Compound, System, Method, Remark, Result
amorphous InGaZnO_x (In/Ga/Zn molar ratio 2/1/2), "O atom (neighbours In at 2.08 Å (which has 4 O), In at 2.10 Å (6 O), In at 2.12 Å (6 O); 3.67 Å from the defect) at interstitial H (charge -1; as H on metal; nearest metals In at 1.8 Å, Zn at 1.8 Å, In at 3.0 Å, Zn at 3.1 Å and Zn at 3.2 Å)", HSE06 ΔSCF on r2SCAN geometries, "not checked against measurements; a learned potential made the glass; usually not the lowest form at this charge; without the cell's charged background, about 0.2 eV higher per unit of positive charge", O 1s binding energy relative to the average for oxygen in the defect-free film -0.57 eV
formation of Si(CH3)2(OC(CF3)(CHC(CF3)(O)))* and CH3* from Si(CH3)3(OC(CF3)(CHC(CF3)(O)))* on the Ru(0001) slab, -, RPBE//rev-vdW-DF2, not checked against measurements, ΔEr (each adsorbed species calculated separately) -0.28 eV